Simulation summary

formula  symmetry  case  method  remark  result
AuCu5Sn6  C2/m  +1.5% biaxial strain in the (010) plane  PBE  -  density of states within about 0.4 eV of the Fermi energy 0.389 states/eV per atom; E_strained − E_unstrained 2.751 meV atom⁻¹; average in-plane normal stress (+ tensile, − compressive) 1.490 GPa
W3MoTe8  Pm  +1.12% shear strain between [001] and [100]  rev-vdW-DF2  -  density of states within about 0.4 eV of the Fermi energy 0.309 states/eV per atom
Al₃As₃Zr₁₀  P6̄2m, No. 189  in the Zr₁₀Al₃Sb₃ lattice  r2SCAN  -  density of states within about 0.4 eV of the Fermi energy 0.552 states/eV per atom
ordered Ta₀.₅Nb₀.₅P  P6̄, No. 174  -  PBEsol  -  density of states within about 0.4 eV of the Fermi energy 0.398 states/eV per atom
CNb₃O₂  P3̄m1, No. 164  -  RPBE  -  density of states within about 0.4 eV of the Fermi energy 0.449 states/eV per atom
orthorhombic Co₂P  -  -1.5% [001] uniaxial strain  PBEsol  doubtful  density of states within about 0.4 eV of the Fermi energy 0.945 states/eV per atom
AlAs₂B  Amm2, No. 38  -  PBE+D4  -  density of states within about 0.4 eV of the Fermi energy 0.116 states/eV per atom
CoNi₂RuSi₈  P2/m, No. 10  -1% equibiaxial strain in (001)  PBE  -  density of states within about 0.4 eV of the Fermi energy 0.251 states/eV per atom
O₈TiV₃  P2/m, No. 10  under 10 GPa pressure  PBEsol  -  density of states within about 0.4 eV of the Fermi energy 0.465 states/eV per atom; degree of spin polarisation around E_F 72.69 %; largest local spin magnetic moment μ_spin 1.085 Bohr magnetons
Na₂S₆TeV₃  P6̄2m, No. 189  [0001], [11̄00] shear strain component = +2.25%  rev-vdW-DF2  -  density of states within about 0.4 eV of the Fermi energy 0.428 states/eV per atom
GeSiTe₈Zr₂  Pmmm, No. 47  -  r2SCAN  -  density of states within about 0.4 eV of the Fermi energy 0.582 states/eV per atom
MoO₈Ta₂Ti  Imm2, No. 44  -  PBE  -  density of states within about 0.4 eV of the Fermi energy 0.339 states/eV per atom; degree of spin polarisation around E_F 12.18 %